Simulation summary

At the PBEsol level, B₂Fe₃Ni (#42) shows a DOS within ~0.2 eV of EF of 0.748 states/eV per atom, a spin polarization P close to the Fermi level of -18.82 %, a G_VRH of 130.3 GPa, a VRH Young's modulus of 334.9 GPa, a largest local magnetic moment (spin contribution) of 1.976 μB and a Poisson's ratio (Hill) of 0.286.